Calculated properties

amorphous SiO2 with 4.1 OH per nm², band of the O-H stretch of OH bonded to Si (one mode per cell) at the reacting site after the step O-H* + (O)2Hf(C5H5)(NMe2)* → (O)3Hf(C5H5)* + HNMe2 (earlier: HfCp(NMe2)3 binds at O-H and loses NMe2 as HNMe2, then the grafted group loses NMe2 as HNMe2 to another O-H), 1.5 nm² cell
functional: r2SCAN+rVV10
remark: one small patch, and a learned potential made the glass; the product may have lower forms
mean length of the stretching bonds: 0.961 Å
Cartesian force constant between the bond's two atoms (along the bond): 49.8 eV/Å²

Ru(0001), with a quarter layer of O in hcp hollows (2×2), band of the C-C stretch of CH bonded to two C and Pt (mixed with the bend of CH bonded to two C and Pt; antisymmetric deformation of CH3 bonded to Pt; the highest in wavenumber of 4 such; one mode per cell) at the reacting site after the step Pt(MeCp)Me3 → C9H15Pt* + H* (Pt(MeCp)Me3 dissociates at a C-H bond of the ring's methyl), 1.0 nm² cell
functional: r2SCAN+rVV10
remark: such values missed their lab check in r2SCAN+rVV10; the product may have lower forms
harmonic wavenumber: 1446 cm-1
harmonic wavenumber with D in place of H: 1370 cm-1

amorphous-phase MgSiO3, reaction Mg-O + H2 → Mg-H + H-O of one molecule with one Mg-O bond, for one 2.21 Å Mg–O linkage taken as typical, its attacked Mg having 5 bonds to O and its outgoing O having 2 to Si and 1 to Mg, at 90° and 120° to the linkage
functional: PBE0-D3(BJ) on r2SCAN+rVV10 geometries
remark: barely checked against measurements; a learned potential made the glass; other bonds change too; probably about 0.2 eV too low, to judge by coupled cluster on molecules; the search is unsure in glasses with a metal; the highest of 2 saddles
transition-state energy (relative to the free gas and the empty glass): 2.53 eV
activation barrier (from the molecule's lowest state beside the bond): 2.58 eV

the reaction SiHCl3* → SiCl3* + H* on Si-terminated CoSi2(111) precovered with 6.3 CH2CHCH2 per nm², 1.12 nm² cell
functional: rev-vdW-DF2
remark: this method missed its lab check on clean surfaces' barriers; the surface itself rearranges; the barrier may be too high, as the path starts above the reactants' lowest state; the layer rearranges into a higher form than its reference, and a lower one may exist; the search may have missed a lower arrangement of the layer; the barrier may be too low, as DFT didn't follow the whole path
activation barrier from the adsorbed reactant: 2.17 eV